H/Si(100)-(2×1) at 1 ML coverage (one H on each dimerized Si), band of the rock of CH3 bonded to C (mixed with the C-C stretch of CH2 bonded to C and Si; wag of CH2 bonded to C and Si; the highest in wavenumber of 3 such; one mode per cell) at the reacting site after the step Si-H* + Si(nPr)Cl3 → Si-Si(nPr)Cl2* + HCl, 1.2 nm² supercell; rev-vdW-DF2 (remark: the product may have lower forms); harmonic wavenumber: 1050 cm-1
gaseous Mo(C4H6)(CO)4, name: (butadiene)tetracarbonylmolybdenum; binary-encounter-Bethe (BEB) theory on Hartree-Fock orbitals with an ωB97M-V threshold (remark: not checked against measurements; Hartree-Fock's electronic state may differ from DFT's); total electron-impact ionization cross section at 8 eV: 0.103 Å²; total electron-impact ionization cross section at 10 eV: 0.969 Å²; total electron-impact ionization cross section at 12 eV: 2.18 Å²; total electron-impact ionization cross section at 15 eV: 3.96 Å²; total electron-impact ionization cross section at 20 eV: 7.91 Å²; total electron-impact ionization cross section at 30 eV: 15.4 Å²
a Si dangling bond (backed by one Ge, one O and one Si) near the interface of HfO2/SiO2 on Si0.5Ge0.5(001) strained to Si, 0.7 Å into the Si0.5Ge0.5 from interface 1, the upper (001) face of Si0.5Ge0.5 against SiO2, total charge 0, reaction: Si• + H2O → Si-OH + H; HSE06 (remark: one path at one site in one model; the released atom ends up bonded, not free; the products have a lower arrangement; not checked against measurements); energy of the final state relative to the neutral dangling bond alone and H2O in the gas: -0.25 eV
ordered PbZr0.5Ti0.5O3 (#160), Ce dopant on a Pb site, substitutional site 3a, coordination number 9 with O ligands, mean bond length at the site 2.77 Å; G₀W₀@r2SCAN + r2SCAN relaxation energies (remark: less sure for a partly filled d or f shell; the host's gap is unsure; a doubtful quasiparticle; not converged with the cell's size; not checked against measurements); transition level above valence band (+2/+1): 1.39 eV